Computed values

NiTiHf₂Si₄ (Pm) by DFT-LDA (remark: doubtful: it includes the strain energy of another functional's geometry) → energy of mixing ΔE_mix (reference states: Ti₃NiSi₄ and Hf₃NiSi₄, both in space group Pm) 17.05 meV/atom